Computed values

HSE06@PBE run on In2AlN3 (Cmc21), at 10 GPa finished: computed E_gap = 1.7 eV
r2SCAN+D4 run on Al2SeS (P-6m2), +3% biaxial strain in the (0001) plane finished: computed lowest direct band-gap energy E_dir = 2.309 eV
PBEsol run on TiSn3S4Te4 (#160), (0001) biaxial strain, ε = -0.8% finished: volume per atom = 27 Å3/atom
PBE run on ordered Hf0.5Ti0.5O2 (#115), keeping the HfZrO4 lattice finished: min. optical phonon freq. at Γ (imag. as negative) = -163.4 cm-1, average electronic part of the relative permittivity = 6.798, static refractive index n(0) averaged over directions = 2.607, extraordinary minus ordinary refractive index = -0.399; vs measured: Hf0.5Ti0.5O2 (orthorhombic, Pbcn): refractive index 2.2 (film, at 550 nm, annealed, XPS Hf:Ti 0.38:0.62)
AM05 run on TaNbCN (#156), uniaxial strain ε = -1.2% along [0001] finished: computed E_gap = 0.0 eV
PBE run on Li6Hf2O7 (#15), uniaxial strain ε = +2.4% along [100] finished: volume per atom = 11 Å3/atom
PBEsol run on NaTlGeF6 (#216) (remark: without LO-TO splitting) finished: highest Γ-point phonon frequency = 590 cm-1
revPBE run on cubic HfO2 (Fm-3m) finished: computed E_gap = 3.9 eV; vs measured: HfO2 (monoclinic, P21/c): band gap 6.0 eV (approximate)